r²SCAN molecular dynamics gives the recoil ejection of TiH from the surface of initially adsorbate-free TiN(100) slab with H added at an areal density of 5.6 nm⁻² (one trajectory at a recoil energy of 9.044 eV, collective outward-normal kick to TiH including bridging ligands, 4 Ti-N and 3 H-Ti surface bonds, Ti 2.37 Å below the highest atom, 0.71 nm² cell, 0 K) a change in TiH height from 0 to 97.67 fs of 3.52 Å, a change in TiH height from 0 to 127.53 fs of 4.02 Å and a change in TiH height from 0 to 161.4 fs of 4.52 Å.